Calculated properties

PET-OMat-S (machine-learned potential) run on TiSn [P6_3/mmc] finished: volume = 22.2 Å³ per atom
PET-MAD-S 1.6 (machine-learned potential) run on Sc6AsPS4 [C2/m] finished: volume = 18.4 Å³ per atom
PBEsol run on Nb4AsP3 [Pmm2], -1.5% (001) biaxial strain finished: volume = 15.7 Å³ per atom
LDA run on RbLi2SbBr6 [R-3], -1.6% (0001) biaxial strain finished: volume = 30.7 Å³ per atom
HSE06 run on LiVCoAl [F-43m], -2.4% (001) biaxial strain finished: volume = 11.2 Å³ per atom
HSE06 run on Sc4Au3In [R-3m], at 3 GPa finished: volume = 19.6 Å³ per atom
r2SCAN run on AlGa2P2Sb [Cm], +2% (100) biaxial strain finished: volume = 23.6 Å³ per atom
r2SCAN run on Zr2Si2TeSe [P4mm] finished: volume = 20.9 Å³ per atom